First-principles data

r2SCAN gives Al$_2$AsIn$_3$Sb$_4$ (R3m, #160) ((0001) in-plane biaxial strain of -0.5%) a unit-cell edge length a of 4.444 Å, a c lattice constant of 54.80 Å, a mass density of 5.104 g cm⁻³, a ⟨d$_{NN}$⟩ of 2.677 Å, a shortest In nearest-neighbour distance of 2.695 Å and a longest In–neighbour distance in the first coordination sphere of 2.831 Å.

r2SCAN gives Zn3PdAg (C2/c) a unit-cell edge length a of 4.640 Å, a b lattice parameter of 14.03 Å, a c lattice constant of 4.751 Å, a mass density of 9.277 g cm⁻³, a ⟨d$_{NN}$⟩ of 2.650 Å and a lattice angle β of the conventional cell of 108.2 degrees.